Calculated properties

Within GGA-PBEsol, a (11-20)-oriented trigonal BaFeTeO6 surface (P312, No. 149) (5.1 Å film) is found to have a net magnetization of 0.44 μ_B/atom.
Within r2SCAN meta-GGA, Pd substituting for Li in LiSb3O8 (P21/c) (1 in 4) (remark: doubtful: the moment doesn't fit the electron count, so bands are partly filled on this k-mesh) is found to have a net magnetic moment of the simulation cell (spin only) of 1.798 μB and a largest local magnetic moment (spin contribution) of 1.350 μB.
Within GGA-PBEsol, the (010) surface of CaHOAt (C2/m) (10.4 Å film) is found to have a valence band maximum below the vacuum level of 5.53 eV.
Si substituting for Ga in CrCo2Ga (Fm-3m) (1 in 8) was studied in MACE-MPA-0 (machine-learned potential), where its energy of substitution equals -0.69 eV.
Within r²SCAN+D3(BJ), tetragonal CaBiO2I (I4mm, No. 107) is found to have an atomic volume of 21.0 Å³/atom.
C substituting for S (4-fold site) in V3S4 (P63/m) (1 in 16) was studied in OFR2 (remark: doubtful: it includes the strain energy of another functional's geometry), where its energy of substitution equals 3.10 eV.
Within HSE06 hybrid DFT, neutral Vac_Ca in orthorhombic Ca-Mg-Rh compound CaMg2Rh (Cmcm, No. 63) (32-atom cell) is found to have an average DOS within approximately ±0.4 eV of the Fermi level of 0.396 states/eV per atom.
a (110)-oriented monoclinic In-Sn compound In8Sn3 surface (C2/m, No. 12) (8.7 Å film) was studied in HISS, where its average DOS within approximately ±0.2 eV of the Fermi level equals 0.292 states/eV per atom.